First-principles data

orthorhombic BiCl₂F₂Rb (Cmcm) by DFT (r2SCAN) -> high-frequency dielectric constant ε∞ (r2SCAN) 3.24
triclinic C₄CaN₄Se₄Zn (P1) by DFT (r2SCAN) -> high-frequency dielectric constant ε∞ (r2SCAN) 3.03
Na2MgSiS4 (I-4) by DFT (r2SCAN) -> high-frequency dielectric constant ε∞ (r2SCAN) 3.65
delafossite YCuO2 (R-3m) by DFT (r2SCAN) -> high-frequency dielectric constant ε∞ (r2SCAN) 4.63
orthorhombic AsBaIO₂ (Ama2) by DFT (r2SCAN) -> high-frequency dielectric constant ε∞ (r2SCAN) 4.26
vacancy-ordered double perovskite Cs₂I₆Pt by DFT (r2SCAN) -> high-frequency dielectric constant ε∞ (r2SCAN) 5.23
hexagonal CCsFHgO₃ (P6̄) by DFT (r2SCAN) -> high-frequency dielectric constant ε∞ (r2SCAN) 3.04
rhombohedral Ga₂GeO₆Zn (R3) by DFT (r2SCAN) -> high-frequency dielectric constant ε∞ (r2SCAN) 4.10
monoclinic FO₂V (Cc) by DFT (r2SCAN) -> high-frequency dielectric constant ε∞ (r2SCAN) 4.79
AgI (F-43m) by DFT (r2SCAN) -> high-frequency dielectric constant ε∞ (r2SCAN) 4.71 [experiment: electronic permittivity 4.9 (zincblende)]
orthorhombic Pt₃Rb₂Se₄ (Fmmm) by DFT (r2SCAN) -> high-frequency dielectric constant ε∞ (r2SCAN) 6.81
Tl4HSCl3 (R3m) by DFT (r2SCAN) -> high-frequency dielectric constant ε∞ (r2SCAN) 5.36
tetragonal CaH₄Rb₂ (I4/mmm) by DFT (r2SCAN) -> high-frequency dielectric constant ε∞ (r2SCAN) 2.81
rhombohedral AuS₂Sc (R3̄m) by DFT (r2SCAN) -> high-frequency dielectric constant ε∞ (r2SCAN) 7.28
orthorhombic O₂Zr (Pnma) by DFT (r2SCAN) -> high-frequency dielectric constant ε∞ (r2SCAN) 4.69 [experiment: O2Zr (phase not stated): electronic permittivity 4.8 (from refractive index squared)]
Rb2SbCl2F3 (Cmc21) by DFT (r2SCAN) -> high-frequency dielectric constant ε∞ (r2SCAN) 2.55
rhombohedral BeHLi₂Sb (R3m) by DFT (r2SCAN) -> high-frequency dielectric constant ε∞ (r2SCAN) 7.17
tetragonal AuBr₄Tl (I4/mcm) by DFT (r2SCAN) -> high-frequency dielectric constant ε∞ (r2SCAN) 5.78
Ba3Ag2Te4 (Cm) by DFT (r2SCAN) -> high-frequency dielectric constant ε∞ (r2SCAN) 6.81
orthorhombic Ge₂N₂O (Cmc2₁) by DFT (r2SCAN) -> high-frequency dielectric constant ε∞ (r2SCAN) 3.86
monoclinic Ga₂Ge₂O₈Sr (P2₁/c) by DFT (r2SCAN) -> high-frequency dielectric constant ε∞ (r2SCAN) 2.89
cubic Cl₆CsHfK (F4̄3m) by DFT (r2SCAN) -> high-frequency dielectric constant ε∞ (r2SCAN) 2.76
rhombohedral KScTe₂ (R3̄m) by DFT (r2SCAN) -> high-frequency dielectric constant ε∞ (r2SCAN) 7.02
tetragonal F₂Rb (I4/mmm) by DFT (r2SCAN) -> high-frequency dielectric constant ε∞ (r2SCAN) 2.79